Calculated properties

- amorphous SiO2 surface with an OH density of 4.1 nm⁻², MoOCl4 adsorbed on a full inhibitor layer of (dimethylamino)trimethylsilane (bound by SiMe3(NMe2) + H* → SiC3H9* + C2H7N; 2.8 per nm²), less one molecule per cell,, 1.45 nm² of surface per supercell: r2SCAN+rVV10 (remark: one patch of a glass that a learned potential made; the slab has a lower form) closest approach of the molecule's Cl to any inhibitor H atom 2.75 angstrom, vertical position of the precursor's Mo atom relative to the topmost non-hydrogen atom of the unperturbed layer, positive above 0.5 angstrom, net molecular charge in the adsorbed state (Bader partitioning) -0.01 e
- clean TiN (100) facet, MoCl5 adsorbed on a full inhibitor layer of butanal (bound by butanal → C4H7O* + ½ H2; 5.6 per nm²), 1.78 nm² of surface per supercell: r2SCAN+rVV10 (remark: the adsorbed precursor is ionized, so this holds only at about one per cell) closest approach of the molecule's Cl to any inhibitor H atom 2.61 angstrom, vertical position of the precursor's Mo atom relative to the topmost non-hydrogen atom of the unperturbed layer, positive above 0.4 angstrom, net molecular charge in the adsorbed state (Bader partitioning) -0.77 e
- NH2/NH-terminated amorphous Si3N4 (4.3 NH2/nm², 4.3 NH/nm²), MoCl5 adsorbed on a full inhibitor layer of pinacolborane (bound by HBpin + H* → BC6H12O2* + H2; 1.7 per nm²), 1.16 nm² of surface per supercell: r2SCAN+rVV10 (remark: one patch of a glass that a learned potential made; the slab has a lower form) closest approach of the molecule's Cl to any inhibitor H atom 2.52 angstrom, vertical position of the precursor's Mo atom relative to the topmost non-hydrogen atom of the unperturbed layer, positive above -0.5 angstrom, net molecular charge in the adsorbed state (Bader partitioning) -0.38 e